| Formula | System | Functional | Remark | Result |
|---|---|---|---|---|
| vacancy-compensated Sc-doped ZnO in the layered hexagonal phase, kept flat, with 12.5% Sc and 6.25% vacancies per cation site | fully relaxed Zn39Sc6O48 supercell, one special quasi-random structure | r2SCAN+rVV10 | - | volume per cation 22.80 Å^3; unit-cell c/a ratio 1.309 |
| Ge(100)(2×1) with 0.5 ML OH and 0.5 ML H paired on each dimer, with OH confined to one side of the row | Si atom (in Cl3Si; bonded to 3 Cl, and to O of the surface) of reacted SiHCl3 (split into Cl3HOSi (with OH from the slab, with no bond to the surface) and H (on Ge)), at a coverage of 0.78/nm² | r2SCAN+rVV10 | other products may be lower | minimum bond distance r_min(Si–Cl) 2.03 Å; longest Si–Cl bond length 2.04 Å; interatomic distance of the Si-O bond (adsorbate to substrate) 1.60 Å; height z (z = 0 at the top heavy atom of the adsorbate-free surface) 1.7 Å |